r²SCAN gives an ordered alloy with S substituting for 1 of 8 As atoms in GaAs (F-43m, no. 216) (Ga8As7S (F-43m), uncharged cell, stretched in the [111] direction with all other strains free to relax) a distance between the Ga-S neighbours that the load stretches most (at 11.2% tensile strain) of 3.025 Å, a distance between the Ga-S neighbours that the load stretches most (at 11.9% tensile strain) of 3.078 Å, a distance between the Ga-S neighbours that the load stretches most (at 12.5% tensile strain) of 3.248 Å and a distance between the Ga-S neighbours that the load stretches most (at 15% tensile strain) of 3.750 Å.